Simulation summary

PBE+D3(BJ) gives Hf1 Pt3 Te8 (space group C2/m) a formation energy from the elements of -0.39 eV/atom.
PET-OMat-S (machine-learned potential) gives W2GeSi3 (space group Amm2) (+0.8% biaxial strain in the (001) plane) a mean atomic volume of 14.3 Å³/atom.
HSE06@PBE predicts that a 2D slab of Bi1 Sb1 Te3 (biaxial in-plane strain ε = +2%) (remark: doubtful) has an ionisation energy of 5.45 eV.
optB88-vdW gives ReSSe (space group R3m) a bulk modulus of 42 GPa.